First-principles data

We ran PBEsol on As_P⁰ in Ba₃Sr₃As₄P₂ (P6̄2m) (relative to the pure elements, supercell of 36 atoms) and found that its formation energy is -0.02 eV.
We ran PBEsol on V_Y⁰ in YRh₃Cu₂ (P6/mmm) (relative to the pure elements, supercell of 36 atoms) and found that its formation energy is 5.74 eV.
We ran PBEsol on V_Al⁰ in Al₂BAs₃ (I4̄m2) (relative to the pure elements, supercell of 30 atoms) and found that its formation energy is 2.43 eV.
When V_Pb⁰ in Sc₂PbZrO₆ (Pmn2₁) (relative to the pure elements, supercell of 40 atoms) is calculated with SevenNet-l3i5 (machine-learned potential), the formation energy is 2.19 eV.
When Mo_Te⁰ (site 2 of 4) in W₂TiMoTe₈ (P6̄m2) (relative to the pure elements, supercell of 36 atoms) is calculated with r²SCAN+rVV10+SOC (remark: doubtful: it includes the strain energy of another functional's geometry), the formation energy is 3.78 eV.
We ran PBEsol on La_Al⁰ (next to 12 Al, 1 La and 1 Rh) in LaRhAl₁₁ (P1̄) (relative to the pure elements, supercell of 26 atoms) and found that its formation energy is 0.37 eV.
We ran r2SCAN on V_Ba⁰ (3-fold site) in Ba₅As₂ (P1̄) (As-rich environment, 28 atoms per supercell) and found that its formation energy is -0.29 eV.
When Ag_Pd⁰ (next to 2 Ag and 10 Pd) in Pd₇Ag (Fm3̄m) (Pd-rich environment, 32 atoms per supercell) is calculated with PBEsol, the formation energy is -0.01 eV.
When Sc_Zn⁰ (site 2 of 3) in Sc₆Zn₅Si (Cmmm) (relative to the pure elements, supercell of 36 atoms) is calculated with vdW-DF-cx (remark: doubtful: it includes the strain energy of another functional's geometry), the formation energy is 1.28 eV.
We ran SevenNet-l3i5 (machine-learned potential) on a neutral O vacancy (next to 1 Sb and 2 Y) in Y2BiSbO8 (Cmmm) (24-atom cell, from the pure elements) and found that its formation energy is 2.20 eV.
When V_Ta⁰ in a sheet of NiTa₂S₆ (relative to the pure elements, supercell of 27 atoms) is calculated with SOGGA (remark: doubtful: it includes the strain energy of another functional's geometry), the formation energy is 6.16 eV.
When V_Ru⁰ (next to 4 Pt and 8 Ru) in Ru₅Pt₃ (Cmm2) (Ru-rich environment, 32 atoms per supercell) is calculated with optB88-vdW (remark: doubtful: it includes the strain energy of another functional's geometry), the formation energy is 1.15 eV.
We ran LAK on In_Al⁰ (site 1 of 2) in Y₂In₃Al₃N₈ (P4̄) (relative to the pure elements, supercell of 32 atoms) (remark: doubtful: it includes the strain energy of another functional's geometry) and found that its formation energy is 3.21 eV.
We ran BLYP on a neutral Ga vacancy in MgRhGa (P31m) (27-atom cell, from the pure elements) (remark: doubtful: it includes the strain energy of another functional's geometry) and found that its formation energy is 0.64 eV.
We ran HSE06 on V_N⁰ (site 1 of 2) in ScTi₅N₆ (C2/m) (relative to the pure elements, supercell of 36 atoms) (remark: doubtful: it includes the strain energy of another functional's geometry) and found that its formation energy is 2.77 eV.
When Hᵢ⁰ in Na₂RhF₆ (P3̄1m) (relative to the pure elements, supercell of 27 atoms) is calculated with PBEsol (remark: doubtful), the formation energy is -1.31 eV.